Calculated properties

Within DD-RSH-CAM, the Nb self-interstitial in wolframite indium niobate is found to have a transition level ε(+2/+1) measured from the VBM of 4.20 eV, a transition level ε(+2/+1) measured down from the CBM of 1.75 eV, a transition level ε(+1/0) measured from the VBM of 4.53 eV, a transition level ε(+1/0) measured down from the CBM of 1.42 eV, a transition level ε(0/-1) measured from the VBM of 5.18 eV and a transition level ε(0/-1) measured down from the CBM of 0.77 eV.
The F vacancy in tetragonal SrZnAsF [P4/nmm, No. 129] was studied in r2SCAN with HSE06 band edges, where its transition level ε(+1/0) measured from the VBM equals 1.45 eV and its transition level ε(+1/0) measured down from the CBM equals 0.06 eV.
Within PBE0, a defect pair of B-site Al and B-site Al in h-boron nitride [P6$_{3}$/mmc, No. 194] (remark: Al_B–Al_B(0) has rearranged away from the named sites) is found to have a transition level ε(+1/0) measured from the VBM of 0.65 eV.
Within HSE06, Y vacancy in YScO3 [Pnma] is found to have a transition level ε(+1/-1) measured from the VBM of 1.36 eV, a transition level ε(+1/-1) measured down from the CBM of 4.97 eV, a transition level ε(-1/-3) measured from the VBM of 1.60 eV and a transition level ε(-1/-3) measured down from the CBM of 4.73 eV.
An Ag-on-Ba antisite defect in tetragonal BaAg$_{2}$O$_{2}$ [I4$_{1}$/amd, No. 141] was studied in r2SCAN with HSE06 band edges (remark: further charges may be stable), where its transition level ε(-1/-3) measured from the VBM equals 2.89 eV and its transition level ε(-1/-3) measured down from the CBM equals 0.17 eV.
Mg-site Al in monoclinic ordered MgSiAs$_{1.5}$P$_{0.5}$ [C2, No. 5] was studied in r2SCAN with HSE06 band edges, where its transition level ε(+1/0) measured from the VBM equals 1.79 eV and its transition level ε(+1/0) measured down from the CBM equals 0.04 eV.
Within r²SCAN, N on O's site in rutile GeO2 [P42/mnm] (remark: the host may rearrange around N_O(+4)) is found to have a transition level ε(+4/0) measured from the VBM of -0.62 eV.
Cu-site Mg in monoclinic ordered CuGaTe$_{1.5}$S$_{0.5}$ [C2, No. 5] was studied in r2SCAN+rVV10 with HSE06 band edges, where its transition level ε(+1/0) measured from the VBM equals 1.47 eV and its transition level ε(+1/0) measured down from the CBM equals 0.01 eV.
Within HSE06, N vacancy in C6H11N3 [C2/c] (site 8f at 0.22 0.03 0.06) is found to have a transition level ε(+1/-1) measured from the VBM of 3.30 eV and a transition level ε(+1/-1) measured down from the CBM of 2.06 eV.
Interstitial S in chalcopyrite CuInS2 [I-42d] was studied in r2SCAN with HSE06 band edges, where its transition level ε(+2/+1) measured from the VBM equals 0.10 eV, its transition level ε(+2/+1) measured down from the CBM equals 1.09 eV, its transition level ε(+1/0) measured from the VBM equals 0.33 eV and its transition level ε(+1/0) measured down from the CBM equals 0.86 eV.
Within r2SCAN+rVV10 with HSE06 band edges, Sb-site Tb in triclinic ordered Sb$_{2}$Se$_{0.75}$S$_{2.25}$ [P-1, No. 2] (Wyck. 2i, x/a = 0.14, y/b = 0.82, z/c = 0.53) (remark: further charges may be stable; 4f levels left out) is found to have a transition level ε(+2/0) measured from the VBM of 0.27 eV, a transition level ε(+2/0) measured down from the CBM of 1.41 eV, a transition level ε(0/-2) measured from the VBM of 1.26 eV and a transition level ε(0/-2) measured down from the CBM of 0.42 eV.
In on Ge's site next to In on Ge's site in diamond-cubic Ge [Fd-3m] was studied in r²SCAN, where its transition level ε(0/-1) measured from the VBM equals 0.13 eV and its transition level ε(-1/-2) measured from the VBM equals 0.43 eV.
The Ag self-interstitial in rhombohedral AgTaO$_{3}$ (silver tantalate) [R-3c, No. 167] was studied in DD-RSH-CAM, where its transition level ε(+3/+2) measured from the VBM equals 1.51 eV, its transition level ε(+3/+2) measured down from the CBM equals 2.73 eV, its transition level ε(+2/+1) measured from the VBM equals 1.91 eV and its transition level ε(+2/+1) measured down from the CBM equals 2.33 eV.
The O vacancy in orthorhombic TaO(PO$_{4}$) (tantalum oxyphosphate) [Pnma, No. 62] (position 4a, x/a = 0, y/b = 0, z/c = 0) was studied in r2SCAN with HSE06 band edges (remark: further charges may be stable; By its imaginary polar vibration the perfect crystal would distort at 0 K, and these numbers are for the undistorted form), where its transition level ε(+2/+1) measured from the VBM equals 3.54 eV and its transition level ε(+2/+1) measured down from the CBM equals 1.02 eV.
Within HSE06, Au on K's site in K2Au2SnS4 [P-1] (site 2i at 0.21 0.19 0.58) is found to have a transition level ε(0/-2) measured from the VBM of 2.08 eV and a transition level ε(0/-2) measured down from the CBM of 0.58 eV.
C on S's site next to Ta on W's site in 2H-WS2 [P63/mmc] was studied in HSE06, where its transition level ε(-1/-2) measured from the VBM equals 1.12 eV and its transition level ε(-1/-2) measured down from the CBM equals 0.38 eV.